With r2SCAN+D3(BJ), we obtain for an ultrathin sheet of monoclinic W2S3Te in Cm (1 layer) a formation energy from the elements of -0.65 eV/atom.